First-principles data

Within hybrid DFT (HSE06), HfMoSe2Te2 (P-6m2) is found to have an electronic density of states near the Fermi level (within about 0.2 eV) of 0.238 states/eV per atom. Within LDA (VWN)+SOC, 1T-tantalum(IV) sulfide (+2.4% biaxial strain in the (0001) plane) is found to have an electronic density of states near the Fermi level (within about 0.2 eV) of 0.623 states/eV per atom and an avg. Fermi velocity vF of 4.501 10⁵ m/s. Within DFT (r2SCAN), LaAuGa6 (P4/mmm) (+1% biaxial strain in the (100) plane) is found to have an electronic density of states near the Fermi level (within about 0.2 eV) of 0.251 states/eV per atom, an elastic strain energy of 1.309 meV/atom and an average in-plane stress (σxx + σyy)/2 (tensile > 0) of 0.939 GPa. W2SnP (P4mm) was studied in hybrid DFT (HSE06), where its electronic density of states near the Fermi level (within about 0.2 eV) equals 0.421 states/eV per atom, its avg. Fermi velocity vF equals 5.017 10⁵ m/s, its GH equals 122.0 GPa, its aggregate Young's modulus Y (VRH) equals 298.9 GPa, its C11 equals 327.0 GPa and its C12 equals 128.0 GPa. Within HSE12s, Y3PdIn2 (P-3m1) is found to have an electronic density of states near the Fermi level (within about 0.2 eV) of 0.527 states/eV per atom. Within hybrid DFT (HSE06), La2Ni3Ge (P-6m2) (-0.5% biaxial strain in the (0001) plane) is found to have an electronic density of states near the Fermi level (within about 0.2 eV) of 0.432 states/eV per atom, an elastic strain energy of 0.485 meV/atom and an average in-plane stress (σxx + σyy)/2 (tensile > 0) of -0.987 GPa. Within DFT (LDA), VAl2 (Cmmm) is found to have an electronic density of states near the Fermi level (within about 0.2 eV) of 0.679 states/eV per atom. Within r2SCAN+D3(BJ), BiSbAs2 (R3m) (+1% uniaxial strain along [1-100], other dimensions held) is found to have an electronic density of states near the Fermi level (within about 0.2 eV) of 0.145 states/eV per atom, an elastic strain energy of 0.774 meV/atom and a longitudinal stress in uniaxial tension (+) or compression (−) of 0.904 GPa. Within DFT (LDA), Heusler ScCu2In (+2% biaxial strain in the (001) plane, other dimensions held) is found to have an electronic density of states near the Fermi level (within about 0.2 eV) of 0.364 states/eV per atom, an avg. Fermi velocity vF of 5.912 10⁵ m/s, an elastic strain energy of 9.657 meV/atom and an average in-plane stress (σxx + σyy)/2 (tensile > 0) of 4.846 GPa. HfPdNiGa (F-43m) was studied in DFT (LDA), where its electronic density of states near the Fermi level (within about 0.2 eV) equals 0.628 states/eV per atom and its avg. Fermi velocity vF equals 4.002 10⁵ m/s. Nb2CuSn (P4/mmm) was studied in DFT-PBEsol, where its electronic density of states near the Fermi level (within about 0.2 eV) equals 0.425 states/eV per atom, its GH equals 40.76 GPa, its aggregate Young's modulus Y (VRH) equals 113.0 GPa, its C11 equals 191.2 GPa, its C12 equals 189.5 GPa and its C13 equals 120.0 GPa. Within WC, Pt2CuAl (I4/mmm) is found to have an electronic density of states near the Fermi level (within about 0.2 eV) of 0.235 states/eV per atom and an avg. Fermi velocity vF of 9.674 10⁵ m/s.